Computed values

AlSr3As3 [Cmce]; r2SCAN+rVV10; degree of elongation of the equilibrium particle shape 1.23; degree of flatness of the equilibrium particle shape 1.043; area fraction of the dominant facet family in the Wulff shape 35 %; average surface energy γ_avg of the Wulff particle 0.65 J m-2; ΔEf (5 nm particle) -1.117 eV per atom; ECS sphericity 0.85
ReMn3O6 [Pc]; r2SCAN; modulus of elasticity in shear 55 GPa; elastic modulus (E) 144 GPa
Mg7SnC8O24 [R-3], no spin; r2SCAN+U; atomic volume 10 A^3/atom
Ba3Hg8Sn3 [C2/m]; r2SCAN; atomic volume 29 A^3/atom
AlFeTeO6 [P-31c]; HSE06 (on a learned potential's structures, which DFT didn't relax again where its forces were small, with any size correction from that potential's own relaxations, and in HSE06's lattice) (remark: here with no correction for the supercell's size); O vacancy migration barrier along the lowest-energy path (HSE06) 1.96 eV
ScSi3 [Cmcm]; PBEsol; modulus of elasticity in shear 70 GPa; elastic modulus (E) 170 GPa
BaSi2 [I41/amd], (213) surface; r2SCAN; surface energy 0.6 J m-2
Bi3PbMg5Li3 [R3m], (10-14) slab; r2SCAN; surface energy 0.4 J m-2
Y2BC [C2/m]; vdW-DF3-opt2; magnetization M 0.0 μB/atom
GaAg2Se3 [Cc]; r2SCAN+rVV10; atomic volume 25 A^3/atom
Bi4Te3S3 [R3m], I on Te's site; a hydrogen-like model (on r2SCAN+rVV10's band mass) (remark: a hydrogen-like estimate); donor level below the CBM (HSE06) 0.00 eV; HSE06 trap depth of the deepest defect level, relative to the nearest band edge 0.00 eV
Sr2CuGeSi2 [Fmmm], (010) surface; r2SCAN; surface energy 1.2 J m-2